Computed values

Crystal  Space group  Case  Theory  Remark  Result
(001)-(2×1) surface of Ge, clean away from the reaction site  -  reaction Br* + H* → HBr(g) (recombinative desorption) at the two atoms of one dimer (Ge-Br and Sn-H), 2.56 nm² cell  rev-vdW-DF2//r2SCAN+rVV10  r2SCAN+rVV10 missed its lab check on barriers  activation barrier 1.17 eV; reverse barrier (from the adsorbed products) 0.06 eV; overall barrier (largest rise from any state to a later one, desorption included) 1.41 eV
m-hafnium oxide  -  calcium atom occupying a hafnium lattice site paired with fluorine at an interstitial site (Ca_Hf–F_i), net spin 1 μB at charge -2 and 0 μB at charge -3, in a metastable form at charge -2  DD-r2SCAN  one charge is never the lowest (negative U); the host also self-traps holes; from an extrapolated curve; such barriers missed their lab check, and real ones can be far lower  classical capture barrier from the configuration-coordinate curves (hole capture at charge -3) 0.15 eV
amorphous In-Ga-Zn oxide (In:Ga:Zn = 1:2:1)  -  In atom (bonded to 6 O at 2.07 to 2.50 Å), defect-free, quenched sample 6  LAK on r2SCAN geometries  such values missed their lab check, which had only other elements; a learned potential made the glass  quadrupole coupling C_Q of ¹¹⁵In 380 MHz
H-terminated Ge(111) surface, one H atop each top Ge atom, after Cl substitution of 2.4 H nm⁻²  -  1.25 nm² cell  RPBE//r2SCAN+rVV10  r2SCAN+rVV10 missed its lab check on level shifts  shift of the vacuum level from the unmodified surface (against the potential deep in the slab) 0.82 eV
clean Si(111)-2×2 with adatoms  -  reaction Si3H8(g) → Si3H7* + H* (dissociative adsorption; Si3H7 goes to the Si rest atom and H to the Si adatom) at an adatom and the nearest rest atom (bare Si and bare Si), 1.54 nm² cell  rev-vdW-DF2//r2SCAN+rVV10  r2SCAN+rVV10 missed its lab check on barriers; a lower path may exist  activation barrier (from the adsorbed state) 0.64 eV; transition-state energy (relative to the separated reactants) 0.13 eV; reverse barrier 2.18 eV; overall barrier (largest rise from any state to a later one) 0.64 eV
partially F-terminated AlN(0001) (three F to every four top Al atoms)  -  F atom (bonded to Al of the surface) of reacted CF2 (split into C (on Al and N) and 2 × F (on Al)), coverage 1.00 per nm²  HSE06 ΔSCF on r2SCAN+rVV10 geometries  its lab check passed, but had no case like this; the slab has an unscreened polarization field; the slab's own field lowers the top's lines by roughly 0.55 eV against the substrate's; other products may be lower  core-level F 1s binding energy (from the vacuum level of the adsorbate-free surface, calibrated to one measured line) 690.55 eV
breaking of the Ge-O bond in a cluster model of GeO2, Ge(OH)3-OGe(OH)3, on reaction with HF in the aqueous phase  -  no further explicit waters, etchant at 1 mol/L, associative path  ωB97M-V/SMD//B3LYP-D4  this method missed its lab check  Gibbs energy barrier at 25 °C (largest rise from the reactants or any minimum reached first) 73.8 kJ/mol; log10 of the Eyring rate per bond in s⁻¹ (25 °C, 1 mol/L of etchant) -0.1; log10 of the second-order Eyring rate constant per bond in L mol⁻¹ s⁻¹ (25 °C, dilute limit) 1.7
amorphous Al2O3/amorphous In3GaZn2O8 heterostructure  -  Ga atom (bonded to 4 O at 1.91 to 2.08 Å and 1 N at 2.04 Å; bonded to the added N; 1.0 Å into the amorphous In3GaZn2O8 from the interface) at an O vacancy with added N (charge +1; 0.1 Å into the amorphous In3GaZn2O8 from the interface) in a stack  PBEsol ΔSCF on HSE06 geometries  atoms' shifts narrowly missed their lab check; one small model of the interface  core-level Ga 2p binding-energy shift (relative to the mean line inside the amorphous In3GaZn2O8 without the defect) 0.49 eV; initial-state part of the Ga 2p shift (relative to the mean line inside the amorphous In3GaZn2O8 without the defect) 0.52 eV; final-state (screening) part of the Ga 2p shift (relative to the mean line inside the amorphous In3GaZn2O8 without the defect) -0.03 eV
surface reaction Al(C2H5)3Br* + ZrBr3* → Al(C2H5)2Br* + Zr(C2H5)Br3* on Al-terminated D0_23-ZrAl3(110)  -  -  harmonic transition-state theory on optB88-vdW//rev-vdW-DF2  the same calculation in rev-vdW-DF2 missed its lab check on barriers  log10 of the forward rate constant in s⁻¹ (200 °C, per site at unit coverages) 8.7; log10 of the forward rate constant in s⁻¹ (300 °C, per site at unit coverages) 9.3; log10 of the forward rate constant in s⁻¹ (400 °C, per site at unit coverages) 9.7; log10 of the backward rate constant in s⁻¹ (300 °C, per site at unit coverages) 2.6
amorphous In-Ga-Zn oxide (In:Ga:Zn = 2:1:3)  -  Ga atom (bonded to 4 O; 3.73 Å from the defect) at an O vacancy (charge 0; the missing O was bonded to 2 In and 2 Zn; nearest metals In at 1.6 Å, Zn at 1.8 Å, In at 2.3 Å, Zn at 2.5 Å and Zn at 3.4 Å)  r2SCAN  not checked against measurements; a learned potential made the glass; with the core hole its sign may differ  initial-state Ga 1s binding-energy shift (relative to its element's mean in the defect-free film) -0.05 eV; initial-state Ga 1s binding-energy shift (relative to the same atom without the defect) -0.27 eV
Zn2SnO4 (P4122) with Zr on 12.5% of the Sn sites (1.5×10²¹ cm⁻³)  -  periodic array of neutral dopants, at the undoped r2SCAN lattice, no spin-orbit coupling  HSE06 on r2SCAN geometries  not checked against measurements  mean energy of the Zr d level in the conduction band (above the valence band edge) 6.56 eV; bottom of the Zr d level in the conduction band (above the valence band edge) 6.28 eV; top of the Zr d level in the conduction band (above the valence band edge) 7.01 eV; filling of the Zr d level in the conduction band 0.0 %; share on Zr of the Zr d level in the conduction band 60 %
reaction Cu(P(CH3)3)Cp(g) + 1/2 chd(g) → Cu(s) + 1/2 C6H6(g) + CpH(g) + P(CH3)3(g)  -  chd: 1,3-cyclohexadiene  rev-vdW-DF2  this method missed its lab check, putting depositions too far uphill  electronic reaction energy -0.45 eV; reaction free energy with each gas at 1 bar (200 °C) -1.12 eV; reaction free energy with each gas at 1 bar (300 °C) -1.24 eV; reaction free energy with each gas at 1 bar (400 °C) -1.36 eV
MgO  Fm-3m  Ga on Mg's site next to Sc on Mg's site, charge 0, atom: Ga with 6 O at 2.13 to 2.47 Å, part of the defect  r2SCAN  -  Bader charge of Ga (ground state) 0.80 e
a-In-Zn-O (cation ratio In:Zn = 1:1)  -  H atom (neighbours In at 1.89 Å (which has 4 O), In at 2.07 Å (6 O); nearest O at 2.52 and 2.53 Å) at an O vacancy holding two H (charge 0; as two H on metals; the missing O was bonded to 2 In and 2 Zn; nearest metals Zn at 2.0 Å, In at 2.1 Å, Zn at 2.5 Å, In at 2.7 Å and In at 3.4 Å)  HSE06 on r2SCAN geometries  such values missed their lab check, which had only other elements; a learned potential made the glass; the structure isn't a minimum in HSE06  quadrupole coupling C_Q of ²H 0.038 MHz; field-gradient asymmetry η 0.85
a-In-Zn-O (cation ratio In:Zn = 1:2)  -  O atom (bonded to 1 In and 3 Zn at 1.90 to 2.11 Å), defect-free, quenched sample 3  r2SCAN with semicore states  such values missed their lab check; a learned potential made the glass; the sign means little, as η is near 1  quadrupole coupling C_Q of ¹⁷O -2.55 MHz
cubic BN (boron nitride)  F-43m  recoiling N atom, bonded to 4 B, 184-atom cell at 0 K, kicked along [-0.2 -1 -0.57], 29° from pointing at a bonded neighbour, on a line that passes 0.8 Å from the B atom 1.4 Å ahead  r2SCAN molecular dynamics  -  farthest excursion of the struck atom (after a recoil of 11.9 eV) 0.77 Å; farthest excursion of the struck atom (after a recoil of 17.2 eV) 0.98 Å; farthest excursion of the struck atom (after a recoil of 24.8 eV) 1.34 Å; farthest excursion of the struck atom (after a recoil of 29.7 eV) 2.36 Å; farthest excursion of the struck atom (after a recoil of 32.6 eV) 2.45 Å; farthest excursion of the struck atom (after a recoil of 35.7 eV) 2.51 Å